Calculated properties

ordered Hf<sub>0.25</sub>Zr<sub>0.25</sub>Ti<sub>0.5</sub>Se<sub>0.5</sub>Te<sub>1.5</sub> in Pm, No. 6 (1/1 SL) was studied in HSE06+D3(BJ), where its DOS within ~0.4 eV of E<sub>F</sub> equals 0.224 states/eV per atom.